Task: estimate the HISS result for K₃NbO₂S₂ (Fmm2).
Answer: mean electron mass 1.04 electron masses